## free-standing Hf0.5Zr0.5O2 slab (parent phase: polar orthorhombic Pca21, orientation: (001), cation layers: 6), polar axis c, Hf and Zr in alternate planes, 1×2 cell, with 2 × (OH⁻ added on the positive face and H⁺ added on the negative face), doped with 2 Sm for Hf and 1 O vacancy per 53 Å² cell, dopants in the outermost cation layer at the polarization's negative face
PBEsol on r2SCAN+rVV10 geometries results
remark: the same calculation in r2SCAN+rVV10 missed its lab check; includes a lasting rearrangement of the host; the doped film is only metastable with the dopants in the middle; includes a rearrangement of a face with the dopants in the middle
ΔE_seg from the slab center, negative if favorable: -0.400 eV per Sm

## Pt in place of one Ni atom 4.0 Å below the ferromagnetic Ni(111) surface
BEEF-vdW on rescaled rev-vdW-DF2 geometries results
remark: the same calculation in rev-vdW-DF2 missed its lab check on pure metals
incorporation energy of Pt in place of Ni with respect to crystalline Pt and ferromagnetic crystalline Ni: -0.12 eV

## diffusion of subsurface O toward the Si-terminated ZrSi2(021) surface, axes c < a < b, the most weakly bound atom of an adsorbed layer of 9.8 O atoms/nm² (6 per cell), with the others left on the surface, from its most stable site up to 2.58 Å deep to that on the surface
RPBE on rescaled rev-vdW-DF2 geometries results
remark: not checked against measurements; metastable, as a structure with a displaced host atom lies lower; magnetic, but relaxed without spin
overall activation barrier E_a (not ZPE-corrected): 0.27 eV

## Re diffusion along the (11-21)[1-100] symmetric tilt grain boundary in hcp Ru
PBEsol results
remark: the same calculation in r2SCAN missed its lab check
relative stability of substitutional Re (energy above the lowest-energy Re state there): 0.00 eV
relative energy of the substitutional Re–vacancy pair on Ru sites, referenced to the most stable Re state there: 2.05 eV

## indium zinc oxide (amorphous, 2 In per 1 Zn), O atom (bonded to 2 In and 2 Zn; 2.77 Å from the defect) at two interstitial H from a split H2 (charge 0; as one H on metal and a hydroxyl; the metals nearest to either H are Zn at 1.8 Å, In at 2.0 Å, Zn at 2.5 Å, In at 2.6 Å and In at 2.6 Å)
r2SCAN results
remark: such values missed their lab check; a learned potential made the glass
¹⁷O quadrupolar coupling constant C_Q: -3.77 MHz
η_Q: 0.50

## hydroxylated rutile SnO2(110), with 4.7 terminal OH and 4.7 bridging OH per nm², ordered monolayer of the aminosilane C16H37NSi (O-H* + R-SiMe2(NMe2) → O-SiMe2R* + HNMe2, R = dodecyl), 3.11 molecules per nm², 2 per cell
rev-vdW-DF2 results
remark: not checked against measurements; sensitive to the slab's thickness
per-molecule reaction energy ΔE_r (from the uncoated surface and gaseous reactant, ΔE_r < 0 favorable): -1.10 eV
area-normalized reaction energy with respect to the uncoated substrate and the vapor (negative values favorable): -3.4 eV/nm²

## a-In–Ga–Zn–O with cation ratio In:Ga:Zn = 2:1:3, O atom (bonded to 3 In and 1 Zn; 2.73 Å from the defect) at an O vacancy holding two H (charge 0; as two H on metals; the missing O was bonded to 3 In and 1 Zn; nearest metals In at 2.0 Å, Zn at 2.3 Å, In at 2.5 Å, In at 2.5 Å and Zn at 2.6 Å)
r2SCAN results
remark: such values missed their lab check; a learned potential made the glass
¹⁷O quadrupolar coupling constant C_Q: -2.87 MHz
η_Q: 0.63

## atomic H adsorbed on Al-terminated γ-TiAl(110) precovered with 4.4 Al(CH3) per nm², 1.37 nm² cell
rev-vdW-DF2 results
ΔΦ_ads: -0.01 eV
highest harmonic vibrational frequency of the adsorbate: 1344 cm⁻¹

## AbbA–CbbC-stacked antiparallel homobilayer of GaSe-type AlSe, sites lettered from the bottom, anions in capitals
rev-vdW-DF2 with spin-orbit coupling results
remark: not checked against measurements
calculated electronic band gap: 1.69 eV

## Nb4N3 in I4/mmm, O interstitial (O_i), most stable site, O taken from O2 gas
r2SCAN+rVV10 on rescaled r2SCAN geometries results
remark: not checked against measurements; the lowest interstitial has a host atom off its site, which may take a high barrier to reach; in the undisturbed crystal it would dissolve less, bind to vacancies more strongly and perhaps move faster
solution energy without ZPE correction: -2.78 eV
ΔE_sol (with r2SCAN ZPE correction): -2.76 eV

## hydroxylated wurtzite ZnO(0001), with 5.6 bridging OH per nm², surface Zn atom (bonded to 4 O; 1.3 Å below the adsorbate-free surface's top heavy atom) beside intact adsorbed trisilylamine, coverage 0.92 per nm²
r2SCAN ΔSCF on r2SCAN+rVV10 geometries results
remark: its lab check passed, but had no case like this; the slab has an unscreened polarization field; the slab's own field lowers the top's lines by roughly 0.2 eV against the substrate's; its calibration, in a metal, may not carry over; at best metastable, as a reacted form is lower; a bond of the surface opens
E_B(Zn 2p3/2) (adsorbate-free surface E_vac = 0, calibrated to one experimental line): 1024.32 eV

## CO(ads) → C(ads) + O(ads) on HfN(100) with Hf/N termination
rev-vdW-DF2 results
remark: this method missed its lab check; the barrier may be too low, as DFT didn't follow the whole path
activation barrier relative to the adsorbed reactant: 0.86 eV
transition-state level on the energy profile, with the gas-phase reactant as zero: -0.30 eV

## HNMe2 adsorbed on Si(111), with one F on each top Si atom, coverage 0.87 per nm², intact
r2SCAN+rVV10 results
remark: not checked against measurements; an idealized termination
E_slab+ads − E_slab − E_ads,free: -0.66 eV

## amorphous InGaZnO4 with 6.9 OH/nm², band of the Si-H stretch of SiH2 bonded to N and O (the higher in wavenumber of 2 such; one mode per cell) at the reacting site before the step O-H* + O-SiH2(NEt2)* → (O)2SiH2* + HNEt2 (earlier: SiH2(NEt2)2 binds at O-H and loses NEt2 as HNEt2), 1.2 nm² cell
PBEsol results
remark: one small patch, and a learned potential made the glass
average interatomic distance in the bonds that stretch: 1.499 Å

## polar orthorhombic HfO2 whose cation sites are 3.12% La and 3.12% Y, with 1.56% of the O sites vacant to compensate, stress-free, one quasi-random Hf30LaYO63 cell, uniform polarization reversal through the tetragonal structure
r2SCAN results
remark: the same calculation in r2SCAN+rVV10 missed its lab check; the tetragonal structure is distorted; real films switch at far lower fields
homogeneous-switching coercive field from the path's steepest slope, forward: 16.4 MV/cm
homogeneous-switching coercive field from the path's steepest slope, backward: 12.8 MV/cm

## gas-phase dissociative ionization e⁻ + HfF2(NMe2) → HfF2 + NMe2⁺ (rearranged) + 2 e⁻
PBE0-D3(BJ)//ωB97X-D3(BJ) results
remark: not checked against measurements; the spin-orbit correction may lower a closed shell slightly too much
thermochemical reaction threshold ΔE(0 K): 9.91 eV

## wurtzite gallium mononitride in P63mc, Fe substitutional on Ga paired with a Mg substitutional on Ga (Fe_Ga–Mg_Ga), charge 0, Cs symmetry, local vibrational mode: the 2nd highest of 3, in a phonon gap
r2SCAN results
remark: its lab check passed, but had no case like this
ν_harm: 371 cm⁻¹
harmonic frequency with ²⁶Mg replacing ²⁴Mg at the defect's Mg site: 365 cm⁻¹

## surface step HCOOH* + I* → HCOO* + HI* on an Mo(321) slab carrying 5.4 preadsorbed I atoms per nm², 1.11 nm² cell
RPBE//rev-vdW-DF2 results
remark: the layer rearranges into a higher form than its reference, and a lower one may exist; the path's real top is probably higher; only an estimate, as no saddle converged; it binds differently on the clean surface
ΔΔE_TS (covered − clean, each vs. gas phase): 2.76 eV

## a single Co adatom on Ta(110) with Co in a quarter of its top layer
transition-state theory on PBEsol results
remark: not checked against measurements; a lower route may have been missed; it's partly embedded in the top layer; functionals disagree on its spin; the added element's arrangement is assumed; the prefactor is assumed, and may be tenfold off; only a scale, as the barrier is under 3 kT
single-path rate of place exchange between adatom and surface atom at 25 °C: 1.6e+12 s⁻¹
single-path rate of place exchange between adatom and surface atom at 100 °C: 2e+12 s⁻¹
single-path rate of place exchange between adatom and surface atom at 250 °C: 2.7e+12 s⁻¹
single-path rate of place exchange between adatom and surface atom at 400 °C: 3.2e+12 s⁻¹

## cleavage of Si2H6* into SiH3SiH2* + H* on a δ-Ni2Si(100) slab (cell axes b < a < c) terminated by Ni and pre-covered by 5.7 Cl per nm², 1.05 nm² cell
r2SCAN+rVV10//rev-vdW-DF2 results
remark: the same calculation in rev-vdW-DF2 missed its lab check on clean surfaces' barriers; the barrier may be too high, as the path starts above the reactants' lowest state; the saddle has no imaginary mode on a rigid slab
transition-state level on the energy profile, with the gas-phase reactant as zero: -1.48 eV
ΔΔE_TS (covered − clean, each vs. gas phase): 1.96 eV

## the gas-phase protolysis WH3(O)F + H2 → WH4(O) + HF
ωB97X-D3(BJ) results
distance between the W and F atoms of the reacting bond in the first reactant: 1.87 Å
Mayer bond order of the first reactant's reacting tungsten–fluorine bond: 0.95
Hirshfeld stockholder charge of the first reactant's tungsten atom: 0.67 e
reactive hydrogen–hydrogen bond length in the second reactant: 0.76 Å
second-reactant H–H Mayer bond order for the bond that reacts: 1.00

## luzonite Ga0.75Al0.25As in P-43m, Cl interstitial (Cl_i), an ordered alloy, with the pure elements as reservoirs
rev-vdW-DF2 with HSE06 band edges results
remark: a lower state may be missing; not checked against measurements
E_form (E_F at midgap): 1.51 eV
equilibrium charge state for a mid-gap Fermi level: 1 e

## shorted Hf0.5Zr0.5O2-based FeCAP (Pca21 phase, (001) orientation) with CoSi2(001) electrodes terminated by silicon, 8 cation planes thick, ordered alloy, fluorite-type CoSi2 strained to fit the film, abrupt single-domain model, polarization counted from cubic fluorite, with 1/2 O removed for each outermost cation at its top interface, polarized toward the top interface
PBEsol on r2SCAN+rVV10 geometries results
remark: not checked against measurements; the electrode is strained by up to 5.1%; includes any change in the interface's reconstruction
relative formation energy ΔE_f (stoichiometric interface as zero, O2 reservoir at 0 K, uncorrected): 4.51 eV per O removed

## reaction CH* → C* + H* on Si-terminated tetragonal WSi2(112) precovered with 12.1 O per nm², 1.24 nm² cell
harmonic transition-state theory on optB88-vdW//rev-vdW-DF2 results
remark: the same calculation in rev-vdW-DF2 missed its lab check on clean surfaces' barriers; the surface itself rearranges; the layer rearranges into a higher form than its reference, and a lower one may exist; may include a further rebuilding of the surface
log10 of the forward rate constant in s⁻¹ at 200 °C: 4.3
log10 of the forward rate constant in s⁻¹ at 300 °C: 5.9
log10 of the forward rate constant in s⁻¹ at 400 °C: 7.0
log10 of the backward rate constant in site⁻¹ s⁻¹ at 300 °C and unit coverages: 10.9